Calculations on Ge₂SeTe in Cm with LDA (remark: doubtful: it includes the strain energy of another functional's geometry) yield a ΔE_f of -0.17 eV atom⁻¹.